Computed values

- BaAu₂P₄(011) on top of molybdenum diselenide (0001): r2SCAN+rVV10 interface separation energy 0.374 J m-2, shortest distance across the interface 2.98 Å, interfacial dipole shift 0.313 eV
- Immm K2PtS2(001) on R-3m BaTiF6(10-10): r2SCAN+rVV10 interface separation energy 0.490 J m-2, shortest distance across the interface 2.60 Å, interfacial dipole shift -2.22 eV
- Cmcm SnSe(010) on P63/mmc WSe2(0001): r2SCAN+rVV10 interface separation energy 0.429 J m-2, shortest distance across the interface 3.49 Å, interfacial dipole shift -0.0843 eV
- Ibam SiSe2(010) on F-43m TiCoSb(100): r2SCAN+rVV10 interface separation energy 1.72 J m-2, shortest distance across the interface 2.15 Å, interfacial dipole shift 0.463 eV
- Ti₅Te₄(110) on top of dysprosium(10-10): r2SCAN+rVV10 interface separation energy 1.65 J m-2, shortest distance across the interface 2.93 Å, Φ(Ti₅Te₄) − Φ(Dy) 0.341 eV
- Pd₇Se₂(10-1) on top of tungsten carbide (10-10): r2SCAN+rVV10 interface separation energy 3.12 J m-2, shortest distance across the interface 1.93 Å, Φ(Pd₇Se₂) − Φ(WC) -0.628 eV
- P63/mmc AuSn(0001) on Pm-3m SrTiO3(110): r2SCAN+rVV10 (remark: this method failed a lab check: work of separation) interface separation energy 0.825 J m-2
- hexagonal carbon(0001) on top of Mg₄Nb₂O₉(0001): r2SCAN+rVV10 (remark: this method failed a lab check: work of separation) interface separation energy 0.429 J m-2
- TiGa₃(101) on top of arsenic(0001): r2SCAN+rVV10 interface separation energy 1.31 J m-2, shortest distance across the interface 2.44 Å, Φ(TiGa₃) − Φ(As) -0.0219 eV
- P-3m1 CaZn2P2(0001) on Fm-3m KI(100): r2SCAN+rVV10 interface separation energy 0.325 J m-2, shortest distance across the interface 2.91 Å, interfacial dipole shift 0.854 eV
- barium fluoride (111) on top of zirconium diselenide (0001): r2SCAN+rVV10 interface separation energy 0.239 J m-2, shortest distance across the interface 3.01 Å, interfacial dipole shift -0.102 eV
- CuAl(11-2) on top of calcium peroxide (001): r2SCAN+rVV10 (remark: this method failed a lab check: work of separation) interface separation energy 6.66 J m-2
- Pm-3m LaSn3(110) on P4/mbm Hf3Ge2(100): r2SCAN+rVV10 interface separation energy 2.48 J m-2, shortest distance across the interface 2.64 Å, Φ(LaSn₃) − Φ(Hf₃Ge₂) 0.801 eV
- Pbcn Mo2C(010) on Fm-3m Cu(111), fit 3: r2SCAN+rVV10 interface separation energy 3.72 J m-2, shortest distance across the interface 2.08 Å, Φ(Mo₂C) − Φ(Cu) -0.490 eV
- ruthenium aluminide (110) on top of yttrium oxide (110): r2SCAN+rVV10 (remark: this method failed a lab check: work of separation) interface separation energy 1.37 J m-2
- RbNdS₂(0001) on top of barium fluoride (111): r2SCAN+rVV10 interface separation energy 0.265 J m-2, shortest distance across the interface 2.93 Å, interfacial dipole shift -0.699 eV
- AuSn₄(001) on top of CsCuO(110): r2SCAN+rVV10 (remark: this method failed a lab check: work of separation) interface separation energy 0.341 J m-2
- KHoS₂(0001) on top of Ag₂BaSnSe₄(010): r2SCAN+rVV10 interface separation energy 0.233 J m-2, shortest distance across the interface 3.34 Å, interfacial dipole shift -1.76 eV
- Fm-3m NiSi2(110) on Fm-3m LiI(110): r2SCAN+rVV10 (remark: this method failed a lab check: work of separation) interface separation energy 0.337 J m-2
- rubidium manganese fluoride (100) on top of c-BN(100): r2SCAN+rVV10 interface separation energy 1.74 J m-2, shortest distance across the interface 1.39 Å, interfacial dipole shift -1.51 eV
- copper(111) on top of praseodymium bromide (10-10): r2SCAN+rVV10 (remark: this method failed a lab check: work of separation) interface separation energy 0.316 J m-2
- tetragonal yttrium disilicide (001) on top of cesium hexachloroplatinate (110): r2SCAN+rVV10 (remark: this method failed a lab check: work of separation) interface separation energy 0.300 J m-2
- rhodium(100) on top of monoclinic bismuth vanadate (010): r2SCAN+rVV10 (remark: this method failed a lab check: work of separation) interface separation energy 1.59 J m-2
- Ti₂AlC(0001) on top of magnesium tantalate (101): r2SCAN+rVV10 (remark: this method failed a lab check: work of separation) interface separation energy 2.44 J m-2